Simulation summary

compound	space group	theory	result
Cu4Zn5Al	#12	r2SCAN	unscreened intraband plasma energy 7.08 eV; unscreened plasma energy (minimum over polarisation directions) 5.96 eV; lowest plasmon energy 13.61 eV; Q_LSP (−ε′/ε″) at 633 nm 1.2; solar absorptivity of the opaque material 23 %; fraction of daylight transmitted by a 10-nm-thick film 26 %
Sc3ZnAl2	#123	r2SCAN	unscreened intraband plasma energy 3.40 eV; unscreened plasma energy (minimum over polarisation directions) 2.78 eV; lowest plasmon energy 14.12 eV; solar absorptivity of the opaque material 45 %; fraction of daylight transmitted by a 10-nm-thick film 20 %; spectral width of the indefinite-permittivity range 0.00 eV
Y3RuAl3Sn2	#189	r2SCAN	unscreened intraband plasma energy 1.67 eV; lowest plasmon energy 14.56 eV; solar absorptivity of the opaque material 51 %; fraction of daylight transmitted by a 10-nm-thick film 25 %; spectral width of the indefinite-permittivity range 0.00 eV; average interband ε₂ between 800 and 2500 nm 22
HfPd2Zn	#123	r2SCAN	unscreened intraband plasma energy 5.06 eV; unscreened plasma energy (minimum over polarisation directions) 4.39 eV; lowest plasmon energy 11.96 eV; Q_LSP (−ε′/ε″) at 633 nm 0.01; solar absorptivity of the opaque material 43 %; fraction of daylight transmitted by a 10-nm-thick film 36 %